DFT results

trigonal GaNO4 (P3121); MACE-MPA-0 (machine-learned potential); bulk modulus: 71 GPa
Hf3NbN4 (R-3m), -1% biaxial strain in the (0001) plane; RPBE; mean atomic volume: 11.6 Å³/atom
monoclinic TiMo5 (P2/m); SCAN; density of states within about 0.2 eV of the Fermi energy: 0.572 states/eV per atom
ZrPtS2Se2, nanosheet; HSE06@PBE; calculated lowest direct bandgap: 1.789 eV
tetragonal Co9PtNi2 (P4/mmm), +1.5% biaxial strain in the (001) plane; PET-OMat-S (machine-learned potential); mean atomic volume: 11.4 Å³/atom
wurtzite BAs (P63mc); MACE-MPA-0+D3(BJ) (machine-learned potential); GH: 80.92 GPa; aggregate Young's modulus Y (VRH): 210.0 GPa; elastic stiffness constant C11: 274.5 GPa; elastic stiffness constant C12: 122.4 GPa; elastic stiffness constant C13: 96.43 GPa; elastic stiffness constant C33: 386.2 GPa [observed: BAs (cubic, F-43m): shear modulus 128 GPa, Young's modulus 388 GPa (single crystal)]
ScAlO3 (R32); GGA-PBEsol (remark: doubtful); hole conductivity effective mass (directional harmonic mean): 1.742 m_e
rhombohedral ordered AlAs0.5Sb0.5 (R3m); GW (G0W0 from PBE); calculated band-gap energy: 1.15 eV
orthorhombic AlB3N4 (Imm2), at 1 GPa; r2SCAN+rVV10; mean atomic volume: 9.6 Å³/atom
monoclinic LiNbO3 (C2/m), +1.6% uniaxial strain along [010], other dimensions held; HSE06@PBE; calculated band-gap energy: 5.59 eV [observed: unstrained LiNbO3 (R3c): band gap 4.0 eV (approximate value)]
LaPrZn6Si4 (P6/mmm); PET-OMat-S (machine-learned potential); mean atomic volume: 18.4 Å³/atom
trigonal AuSbSe2 (P3m1); GGA-PBEsol; enthalpy of formation: 0.08 eV/atom
CdPb3O4, sheet; LDA; calculated band-gap energy: 1.38 eV
tetragonal SrHg2Si2 (I4/mmm); r2SCAN+D4; density of states within about 0.2 eV of the Fermi energy: 0.184 states/eV per atom
chalcopyrite-type ZnSiP2; GGA-PBE; elastic stiffness constant C13: 60.94 GPa; elastic stiffness constant C33: 133.1 GPa; elastic stiffness constant C44: 69.65 GPa; Voigt-Reuss-Hill Poisson ratio ν_VRH: 0.236; longitudinal acoustic velocity (polycrystalline average): 6.843 km/s; polycrystalline shear wave velocity: 4.021 km/s
SrMgVO4 (I4mm), at 10 GPa; GGA-PBE; calculated band-gap energy: 0.00 eV